formula	symmetry	case	method	result
ordered K<sub>0.5</sub>Li<sub>0.5</sub>Ta<sub>0.5</sub>Nb<sub>0.5</sub>O<sub>3</sub>	R3, #146	-	SevenNet-l3i5+D3(BJ) (machine-learned potential)	ΔH<sub>f</sub> -2.57 eV per atom
PbO (lead(II) oxide)	-	sheet	LDA	electron band mass 0.34 mₑ
S<sub>2</sub>MoO<sub>9</sub>	Cmmm, #65	-	PBEsol	ΔH<sub>f</sub> -0.77 eV per atom
ZrSiC<sub>2</sub>	R3m, #160	+1.5% uniaxial strain along [0001]	r2SCAN	min. optical phonon freq. at Γ (imag. as negative) 143.1 cm⁻¹; mean electronic dielectric constant ε<sub>∞</sub> 12.57; long-wavelength refractive index n<sub>∞</sub> averaged over polarisation directions 3.545